{"compound": "diamond-cubic germanium", "system": "substitutional manganese (Mn(Ge)), charge state -1, total spin S = 2, near-Cs symmetry, experimental lattice constants", "method": "DD-PBE0 on HSE06 geometries", "net spin on all the Ge atoms [electrons]": -0.14, "net spin on all the Mn atoms [electrons]": 4.13}
{"compound": "C-type yttrium sesquioxide", "system": "germanium–hydrogen complex (Ge(Y)–H(i)), +1 charge state, spin-1/2, at the Y site with 6 O neighbors at an average distance of 2.28 Å, near-C1 symmetry", "method": "DD-PBE0 on HSE06 geometries", "remark": "this charge is never the stable one", "net spin on all the Ge atoms [electrons]": 0.35, "net spin on all the H atoms [electrons]": 0.16, "net spin on all the O atoms [electrons]": 0.47, "net spin on all the Y atoms [electrons]": 0.02}
{"compound": "m-zirconium(IV) oxide", "system": "germanium–strontium complex (Ge(Zr)–Sr(Zr)), spin-1/2 center with charge -1 and roughly C1 symmetry", "method": "DD-PBE0 on HSE06 geometries", "remark": "this charge is never the stable one", "net spin on all the Ge atoms [electrons]": -0.01, "net spin on all the O atoms [electrons]": 1.02, "net spin on all the Sr atoms [electrons]": 0.01, "net spin on all the Zr atoms [electrons]": -0.03}
{"compound": "zinc-blende SiGe", "system": "interstitial manganese atom (Mn(i)), ordered alloy, spin-3/2 defect with charge 0, symmetry close to C_3v", "method": "r²SCAN on HSE06 geometries", "remark": "the ground state is unsure", "net spin on all the Ge atoms [electrons]": -0.20, "net spin on all the Mn atoms [electrons]": 3.28, "net spin on all the Si atoms [electrons]": -0.09}
{"compound": "α-quartz germanium(IV) oxide", "space_group": "P3121, #152", "system": "nitrogen–yttrium complex (N(O)–Y(Ge)), 0 charge state, S = 1, near-C1 symmetry", "method": "r²SCAN on HSE06 geometries", "net spin on all the Ge atoms [electrons]": 0.00, "net spin on all the N atoms [electrons]": 1.85, "net spin on all the O atoms [electrons]": 0.16, "net spin on all the Y atoms [electrons]": -0.01}
{"compound": "A-type lanthanum sesquioxide", "system": "germanium–oxygen complex (Ge(La)–O(i)), spin-1/2 center with charge 0 and roughly C1 symmetry", "method": "r²SCAN on HSE06 geometries", "remark": "this charge is never the stable one", "net spin on all the Ge atoms [electrons]": 0.00, "net spin on all the La atoms [electrons]": 0.00, "net spin on all the O atoms [electrons]": 1.00}